With PBEsol, we obtain for intermetallic Ni₄Co₈PdPt₃ in P3m1 a computed band gap of 0.0 eV. Calculations on CuGeAsSe in R3m with LDA yield a computed band gap of 0.0 eV. Calculations on a neutral missing Y atom (site 1 of 4) in yttrium scandium selenide Y₄ScSe₇ in Cm (36-atom cell, from the pure elements) with HSE06 (remark: doubtful: it includes the strain energy of another functional's geometry) yield a formation energy E_f of 3.2 eV. With r²SCAN, we obtain for Cu replacing Rh in zirconium rhodium boride ZrRh₃B in Pm-3m (1 in 24) a cell parameter a of 4.108 Å, a mean distance between the dopant and its 2 nearest neighbours of 1.994 Å and a change in average atomic volume of -0.123 %. Calculations on Li substituting for Nb in wolframite-type ScNbO4 in P2/c (1 in 4) with HSE06 yield a cell parameter a of 4.801 Å, a lattice parameter b of 5.779 Å, a lattice parameter c of 5.164 Å, a mean distance between the dopant and its 6 nearest neighbours of 2.172 Å and a change in average atomic volume of 2.942 %. With r²SCAN+D3(BJ), we obtain for P replacing Se in HfSeTe in C2/m (1 in 12) an average DOS within approximately ±0.4 eV of the Fermi level of 0.157 states/eV per atom. With PBEsol, we obtain for Sn replacing Se in wurtzite MgSe in P6₃mc (1 in 24) a total spin magnetic moment of the cell of 2 μ_B and a maximum site-projected spin moment of 0.552 μ_B. With r²SCAN+SOC, we obtain for a (001)-oriented surface of intermetallic La₃In₂Ga₂ in C2/m (7.8 Å film) a computed band gap of 0.0 eV. Calculations on intermetallic Au₃CuIn₂Sn₆ in P-3m1 with r²SCAN+D3(BJ) yield an average DOS within approximately ±0.4 eV of the Fermi level of 0.383 states/eV per atom. Calculations on a (010) film of BeZnS2 (about 7 Å thick ({110} on the underlying cubic axes), with Se for the outermost S) with PBEsol yield an average nearest-neighbor distance of 2.130 Å, a thickness between the outermost atoms of 6.254 Å and a minimum distance d_min from a substitution site to any atom in the rest of the slab of 2.130 Å. Calculations on a neutral Pd vacancy in Sr2PtPd3 in R-3m (24-atom cell) with r²SCAN yield an avg. 1NN radial relaxation around the defect (+ outward, − inward) of 0.011 Å and a largest atomic shift in the host crystal of 0.043 Å. Calculations on Al replacing Co in cobalt palladium selenide Co₄PdSe₈ in I-4m2 (1 in 8) with PET-OMat-S (machine-learned potential) yield a substitutional energy of -0.7 eV. Calculations on a neutral H interstitial in MgLaPdSi2 in I-4m2 (25-atom cell, from the pure elements) with r²SCAN (remark: doubtful: a label or description may not fit the structure that was computed) yield a formation energy E_f of 0.3 eV. With HSE06, we obtain for a (110)-oriented slab of LaCN₂F (about 13 Å thick (on the ordered crystal's own axes)) an ionisation energy of 6.0 eV. With HSE06, we obtain for a neutral missing Hg atom (site 2 of 6) in cadmium mercury telluride CdHg₆Te₇ in P1 (28-atom cell) a computed widest gap in the density of states around EF of 0.368 eV and a computed ε(lowest unoccupied) − ε(highest occupied) of 0.000 eV. With r²SCAN, we obtain for Se replacing S (site 3 of 3) in La₃CuSiS₇ in P6₃ (1 in 28) a cell parameter a of 10.38 Å, a lattice parameter c of 5.860 Å, an avg. dopant–NN distance of 2.277 Å and a change in average atomic volume of 0.426 %. With HSE06, we obtain for neutral Pt on the Co site in cobalt platinum telluride Co₂PtTe₄ in Fd-3m (28-atom cell) an average DOS within approximately ±0.4 eV of the Fermi level of 0.276 states/eV per atom. With PBEsol, we obtain for a (001)-oriented surface of potassium thallium bromide K₂TlBr₃ in Immm (20.9 Å film) an EA of 1.4 eV. With BEEF-vdW, we obtain for the (110) surface of CaZnTeO5 in C2/c (10.1 Å film) a computed lowest direct band-gap energy E_dir of 2.270 eV. With HISS+SOC, we obtain for Sb replacing Bi in magnesium bismuth oxide MgBi₂O₆ in P4₂/mnm (1 in 8) a computed widest gap in the density of states around EF of 2.540 eV and a computed ε(lowest unoccupied) − ε(highest occupied) of 2.540 eV. When undoped MgBi2O6 (P42/mnm) is measured, the optical gap is 1.8 eV (diffuse reflectance). With PBEsol, we obtain for the (100) surface of CsSrCl3 in P4/mbm (7.8 Å film) an ionisation energy of 6.8 eV. With LDA, we obtain for Si substituting for Ga in In3GaP2Sb2 in P1 (1 in 4) (remark: doubtful: it includes the strain energy of another functional's geometry) a substitutional energy of 1.1 eV. Calculations on TaWMo₄RuIr in Pmm2 with PET-OMat-S (machine-learned potential) yield a volume per atom of 16 Å^3/atom. With HSE06, we obtain for a neutral Cl self-interstitial in VH₄O₂Cl₂ in C2/m (45-atom cell, from the pure elements) (remark: not the ground state; doubtful: it includes the strain energy of another functional's geometry) a formation energy E_f of 0.6 eV.